When rhombohedral InAsNi2O6 (#146) is calculated with GGA-PBEsol (remark: doubtful: the gap is so narrow that the bands may be inverted), the harmonic average of the effective mass of holes over crystal directions is 2.617 m_e. We ran GLLB-SC on trigonal Ga2AlN3 (#156) (P = 6 GPa) and found that its harmonic average of the effective mass of holes over crystal directions is 0.745 m_e. We ran r2SCAN+rVV10 on tetragonal ordered W0.75Mo0.25O3 (#75) ((001) in-plane biaxial strain of -2%) and found that its harmonic average of the effective mass of holes over crystal directions is 1.122 m_e, its energy relative to the unstrained structure is 7.620 meV per atom and its average of the two in-plane principal stresses (tension taken as positive) is -4.883 GPa. We ran PBEsol+D3(BJ) on a nanosheet of ordered Cd0.5Zn0.5Br2 (cell parameters taken from CdZnCl4) and found that its harmonic average of the effective mass of holes over crystal directions is 0.612 m_e. When orthorhombic ordered Mg0.5Zn0.5O (#59) is calculated with GGA-PBE, the harmonic average of the effective mass of holes over crystal directions is 1.353 m_e. When hexagonal Cs2CO3 (#193) (cell parameters taken from Tl2CO3) is calculated with r²SCAN, the harmonic average of the effective mass of holes over crystal directions is 1.286 m_e. When HfZrSi2O8 (Cmm2) is calculated with LDA, the harmonic average of the effective mass of holes over crystal directions is 2.181 m_e. We ran GGA-PBE on tetragonal Ge2HfZrO6 (#107) (P = 6 GPa) and found that its harmonic average of the effective mass of holes over crystal directions is 0.692 m_e. When monoclinic ScSbSe2Te (#10) is calculated with rev-vdW-DF2, the harmonic average of the effective mass of holes over crystal directions is 0.274 m_e. We ran GGA-PBEsol on rhombohedral Zn7S4Se3 (#160) and found that its harmonic average of the effective mass of holes over crystal directions is 0.365 m_e. When hexagonal InBNP (#187) is calculated with r2SCAN+D3(BJ) (remark: doubtful), the harmonic average of the effective mass of holes over crystal directions is 0.288 m_e. When tetragonal MgGeO2 (#99) is calculated with vdW-DF-cx, the harmonic average of the effective mass of holes over crystal directions is 1.109 m_e. When wurtzite LiCl is calculated with GGA-PBE, the harmonic average of the effective mass of holes over crystal directions is 1.367 m_e. We ran AM05 on NaCl-type NaBr (-3.6% biaxial strain in (001), no Poisson relaxation) and found that its harmonic average of the effective mass of holes over crystal directions is 0.951 m_e, its energy relative to the unstrained structure is 14.25 meV per atom and its average of the two in-plane principal stresses (tension taken as positive) is -2.233 GPa. When tetragonal InAl2F9 (#123) is calculated with GGA-PBEsol, the harmonic average of the effective mass of holes over crystal directions is 2.833 m_e. We ran LDA on ZrGeO4 (Cmmm) and found that its harmonic average of the effective mass of holes over crystal directions is 1.731 m_e. We ran GGA-PBE on tetragonal CsLuSn2O6 (#121) (remark: doubtful) and found that its harmonic average of the effective mass of holes over crystal directions is 0.817 m_e. We ran GGA-PBE on zinc blende GaAs (#216) ((001) in-plane biaxial strain of -1.6%) (remark: doubtful: the gap is so narrow that the bands may be inverted) and found that its harmonic average of the effective mass of holes over crystal directions is 0.042 m_e. In the lab, unstrained GaAs (F-43m) shows a hole mass of 0.47 m_e (averaged mass). When 4H-SiC is calculated with WC, the harmonic average of the effective mass of holes over crystal directions is 0.614 m_e. Experimentally, it has a hole mass of 1 m_e (4H, density-of-states). We ran RPBE on YGaAl2N4 (P-42m) (+1.8% shear strain between [110] and [001]) and found that its harmonic average of the effective mass of holes over crystal directions is 1.562 m_e. We ran LDA+U on cubic K2AgFeF6 (#225) (remark: not the ground state; doubtful) and found that its harmonic average of the effective mass of holes over crystal directions is 1.431 m_e. We ran GGA-PBEsol on Be2Zn2SeSTe2 (P3m1) and found that its harmonic average of the effective mass of holes over crystal directions is 0.295 m_e. We ran GGA-PBEsol on triclinic ScGaGeSiO7 (#1) ((001) in-plane biaxial strain of -1%) (remark: doubtful) and found that its harmonic average of the effective mass of holes over crystal directions is 2.046 m_e. When MgZn3SnO6 (R3m) is calculated with GGA-PBEsol (remark: doubtful: the gap is so narrow that the bands may be inverted), the harmonic average of the effective mass of holes over crystal directions is 0.493 m_e. When rhombohedral Mg3ScGaO6 (#160) (+2.25% [1-100]/[0001] shear strain) is calculated with GGA-PBEsol, the harmonic average of the effective mass of holes over crystal directions is 1.211 m_e, the energy relative to the unstrained structure is 1.019 meV per atom and the shear stress is 1.251 GPa. When cubic KTaO3 ((001) in-plane biaxial strain of -1.2%) is calculated with GGA-PBEsol (remark: doubtful), the harmonic average of the effective mass of holes over crystal directions is 1.429 m_e. When theta-Al2O3 is calculated with GGA-PBE, the harmonic average of the effective mass of holes over crystal directions is 4.445 m_e. When Pb2ZrTiO6 (Pmm2) (+4.5% biaxial strain in the (001) plane) is calculated with LDA (remark: doubtful: the cells may differ in a second way, such as a distortion that only some of them made, so their differences needn't come from the stated change), the harmonic average of the effective mass of holes over crystal directions is 0.517 m_e. When rhombohedral Ge4SnSiN8 (#160) (+1% biaxial strain in (0001), no Poisson relaxation) is calculated with r²SCAN, the harmonic average of the effective mass of holes over crystal directions is 0.748 m_e, the energy relative to the unstrained structure is 3.966 meV per atom and the average of the two in-plane principal stresses (tension taken as positive) is 6.106 GPa. We ran GGA-PBEsol on trigonal MgCdZn2S4 (#156) ((0001) in-plane biaxial strain of -0.75%) and found that its harmonic average of the effective mass of holes over crystal directions is 0.516 m_e, its energy relative to the unstrained structure is 0.919 meV per atom and its average of the two in-plane principal stresses (tension taken as positive) is -0.907 GPa. When orthorhombic Pb4HfZrSn2O12 (#38) is calculated with GGA-PBEsol, the harmonic average of the effective mass of holes over crystal directions is 0.639 m_e. When orthorhombic MgZn2Se3 (#44) (+3% strain applied along the [001] axis) is calculated with WC, the harmonic average of the effective mass of holes over crystal directions is 0.305 m_e, the energy relative to the unstrained structure is 2.519 meV per atom and the applied uniaxial stress (σ > 0 for tension) is 1.149 GPa.